formula	space group	system	theory	remark	⁹¹Zr anisotropic hyperfine coupling constant b (A∥ = a + 2b) [MHz]
monoclinic ZrO2	P21/c	Pd on Zr's site, charge +1, spin 1/2, about C1 symmetry, nucleus: Zr with 7 O at 2.04 to 2.30 Å, 4.78 Å from the atom with the most spin	HSE06	hardly checked against measurements for such a metal; a lower, rearranged state exists; the isotropic part lacks core polarization	-0.55